First-principles data

r2SCAN gives ferroselite (FeSe2) (at 600 K) a median mean free path of heat-carrying phonons of 22 nm, a median group velocity of heat-carrying phonons of 2.9 km s⁻¹ and a median phonon lifetime (heat-carrying modes) of 7.6 ps. r2SCAN predicts that moskvinite KNa2O15Si6Y has a single-axis rms displacement u_rms (K, 298 K) of 0.168 Å, a single-axis rms displacement u_rms (Na, 298 K) of 0.116 Å, a single-axis rms displacement u_rms (Y, 298 K) of 0.071 Å, a single-axis rms displacement u_rms (Si, 298 K) of 0.078 Å and a single-axis rms displacement u_rms (O, 298 K) of 0.103 Å. r2SCAN predicts that Al2F9In (space group P321) has a Kurtz–Perry effective second-harmonic generation coefficient d_KP of 0.15 pm/V, a largest second-harmonic generation d coefficient for all-parallel polarisations of 0.21 pm/V and a Miller's delta of 0.137 pm/V. r2SCAN predicts that C2K2Pt (space group P-3m1) (at 300 K) has a median mean free path of heat-carrying phonons of 28 nm, a median group velocity of heat-carrying phonons of 5.7 km s⁻¹ and a median phonon lifetime (heat-carrying modes) of 9.3 ps. r2SCAN predicts that Li3Nd3O12W2 (space group Ia-3d) has a single-axis rms displacement u_rms (Li, 0 K) of 0.076 Å, a single-axis rms displacement u_rms (Nd, 0 K) of 0.032 Å, a single-axis rms displacement u_rms (W, 0 K) of 0.028 Å and a single-axis rms displacement u_rms (O, 0 K) of 0.054 Å. r2SCAN predicts that Mg2O4Sn (space group Pbam) (at 300 K) has an a-axis lattice thermal conductivity of 9.1 W/m-K, a b-direction phonon thermal conductivity k_ph of 9.1 W/m-K and a lattice part of the thermal conductivity along c of 13 W/m-K. r2SCAN+U gives Ag2MnNiO4 (space group P2/m) an ω_max of 667 cm^-1, a frequency of the highest longitudinal optical (LO) mode at the Γ point of 649 cm^-1, an average phonon wavenumber of 335 cm^-1, an equivalent Debye temperature for the first phonon frequency moment of 642 K, a largest phonon band gap of 0 cm^-1 and a zero-point vibrational energy of 62.2 meV/atom. r2SCAN+U predicts that SrVO(PO4) (space group C2/c) (at 300 K) has a median mean free path of heat-carrying phonons of 9.2 nm, a median group velocity of heat-carrying phonons of 3.0 km s⁻¹ and a median phonon lifetime (heat-carrying modes) of 3.2 ps.